* a free-standing (11-20) film of 10 cation layers cut from wurtzite (P63mc) AlN, with 4 H2O taken up on each face per 27 Å² cell: r2SCAN+rVV10 (remark: not checked against measurements) distance between cation planes 1 and 2, counting inward from the surface (average of top and bottom faces) 2.275 Å
* free-standing (100) slab of tetragonal (P42/nmc) Hf<sub>0.5</sub>Zr<sub>0.5</sub>O<sub>2</sub> with 8 cation layers, indexing cell: 3.6 × 3.6 × 5.2 Å, cation order: alternating Hf/Zr planes, HF coverage: 1 per 37 Å² cell on each face: r2SCAN+rVV10 (remark: not checked against measurements; it may have no barrier to the lower form; only metastable) distance between cation planes 1 and 2, counting inward from the surface (average of top and bottom faces) 1.457 Å, distance between cation planes 2 and 3, counting inward from the surface (average of top and bottom faces) 2.035 Å, distance between cation planes 3 and 4, counting inward from the surface (average of top and bottom faces) 1.649 Å, distance between cation planes 4 and 5, counting inward from the surface (average of top and bottom faces) 1.923 Å